crystal & case & method & remark & result \\
\hline
amorphous phase of InGaZnO$_{4}$ (3 K/ps quench) & Ga atom (neighbours O at 1.88, 1.91, 2.06 and 2.08 Å; H at 1.60 Å; nearest metal Ga at 3.05 Å; 1.58 Å from the defect) at an O vacancy holding two H (charge 0; as two H on metals; the missing O was bonded to 3 Ga; nearest metals Ga at 1.6 Å, Ga at 2.1 Å, Ga at 2.8 Å, Ga at 2.9 Å and Zn at 3.3 Å) & LAK on r2SCAN geometries & such values missed their lab check; a learned potential made the glass; includes a lasting rearrangement of the glass & ⁷¹Ga quadrupolar coupling constant C_Q -25.4 MHz; η$_{Q}$ 0.30 \\
fluorinated monoclinic ZrO$_{2}$($\bar{1}$11) surface at a F coverage of 18.0 nm⁻² & reaction Zr* + 4 F* + 3 H2(g) → Zr vacancy + ZrH3F(g) + 3 HF(g) at a top Zr atom (originally bonded to already come out onto the surface, 6.4 Å from its site, and has 6 F), rebuilt surface, 1.33 nm² simulation cell & ωB97M-V//r2SCAN+rVV10 & r2SCAN+rVV10 missed its lab check on which materials etch; the surface has many rebuilt forms, and lower ones may exist; the surface is metastable, as it has a lower form & energy change of the overall reaction per etched atom 9.25 eV \\
wurtzite Al$_{0.67}$Sc$_{0.33}$N(0001) capacitor with short-circuited Al(111) electrodes & 8 cation planes thick, ordered alloy with zigzag chains of the rarer cation, fcc Al strained to fit the film, abrupt single-domain model, with 1/3 N removed for each outermost cation at its top interface, polarized away from the top interface, at the interface that the polarization points toward & r2SCAN+rVV10 & not checked against measurements & interfacial density of contacts between film Al and electrode Al atoms 3.6 per nm²; length of the closest film–electrode Al···Al contact 2.75 Å; d$_{avg}$ for Al_film–Al_electrode contacts 2.75 Å; area-normalised count of contacts from film scandium to electrode aluminum 10.9 per nm²; shortest Sc(film)–Al(electrode) distance 3.05 Å; interatomic distance averaged over Sc(film)···Al(electrode) contacts 3.12 Å \\
amorphous HfO2 with 6.7 F per nm² & ligand transfer F* + SOCl2 → Cl* + SOFCl, which hands Cl to a top Hf atom (originally bonded to 5 F and 1 O), 1.19 nm² cell & transition-state theory on RPBE//r2SCAN+rVV10 & r2SCAN+rVV10 missed its lab check on barriers; a higher saddle may lie on the way; a lower path may exist; one patch of a glass that a learned potential made; the barrier may be largely the molecule's release from another site; the surface is metastable, as it has a lower form & log10 of the reaction rate per free site (s⁻¹) from the gas at 1 Torr and 150 °C -12.5; log10 of the reaction rate per free site (s⁻¹) from the gas at 1 Torr and 250 °C -10.0; log10 of the reaction rate per free site (s⁻¹) from the gas at 1 Torr and 350 °C -8.2 \\